DFT results

tetragonal Cs<sub>4</sub>K<sub>2</sub>CuSi<sub>2</sub>O<sub>8</sub> [P4<sub>2</sub>/mnm, no. 136]; r2SCAN+U; μ_Cu 0.62 μ_B
cubic TaNbVMo [F-43m, no. 216]; r²SCAN; avg. spin mag. moment per V (own + induced) 1.6 μ_B
tetragonal Y<sub>2</sub>Cu<sub>3</sub>AgAl<sub>4</sub> [P-4m2, no. 115]; r²SCAN; enthalpy of formation -0.42 eV atom⁻¹
tetragonal Sc<sub>2</sub>Ga<sub>2</sub>Sn [P4/mbm, no. 127]; r²SCAN; density of states at the Fermi level with spin-orbit coupling 0.35 per eV per atom